Calculated properties

formula	space group	system	functional	result
IrRhIn4	P4/mmm	-	DFT (PBEsol)	average DOS within approximately ±0.2 eV of the Fermi level 0.521 states/eV per atom
TaAuCu	P4/nmm	-	r2SCAN meta-GGA	average DOS within approximately ±0.2 eV of the Fermi level 0.356 states/eV per atom
ZrCrIr$_{6}$	P4/mmm	-	MS0	average DOS within approximately ±0.2 eV of the Fermi level 0.701 states/eV per atom; spin polarisation in the vicinity of the Fermi level 15.81 %; maximum site-projected spin moment 1.916 μB
PdPtNi$_{4}$B$_{2}$	Amm2	ε$_{biax}$ = +1.6% in the (001) plane, all other strains zero	optB88-vdW	average DOS within approximately ±0.2 eV of the Fermi level 0.655 states/eV per atom
Hf$_{6}$NiGa$_{2}$	P-62m	-0.5% [0001] uniaxial strain	SOGGA	average DOS within approximately ±0.2 eV of the Fermi level 1.007 states/eV per atom; uniaxial stress (tension positive) -0.844 GPa
Mo$_{3}$Mg	Pm-3n	with the lattice vectors of Mo$_{3}$Zn	DFT (PBEsol)	average DOS within approximately ±0.2 eV of the Fermi level 0.779 states/eV per atom; polycrystalline shear modulus in the Voigt-Reuss-Hill approximation 105.9 GPa; E$_{VRH}$ 278.7 GPa; C$_{11}$ 461.0 GPa; C$_{12}$ 148.3 GPa; C$_{44}$ 81.20 GPa
Ta (tantalum)	Im-3m	-	LDA+SOC	average DOS within approximately ±0.2 eV of the Fermi level 1.349 states/eV per atom; mean carrier speed at the Fermi energy 6.003 10⁵ m/s
Fe (iron)	Fm-3m	+1% [111] uniaxial strain	WC	average DOS within approximately ±0.2 eV of the Fermi level 1.620 states/eV per atom; mean carrier speed at the Fermi energy 3.759 10⁵ m/s; spin polarisation in the vicinity of the Fermi level -9.29 %